cobalt aluminum boride Co2AlB in Fm-3m, no. 225 | r2SCAN meta-GGA | bulk modulus B0: 240 GPa
Lu2HgF8 in Ama2 | HSE06 hybrid DFT | computed minimum direct energy gap: 6.04 eV | computed Eg^SOC: 5.10 eV | density: 6.45 g/cm3 | formation energy with respect to competing phases: 14 meV atom⁻¹